Computed values

When Sn$_{6}$Rh$_{7}$Hf$_{4}$ (Im$\bar{3}$m) is calculated with r²SCAN, the interband ε2 (3 eV) is 16 and the interband ε2 (5 eV) is 10. We ran r²SCAN on BiSnCoLa$_{4}$ (Cmcm) and found that its interband ε2 (3 eV) is 12 and its interband ε2 (5 eV) is 9.0.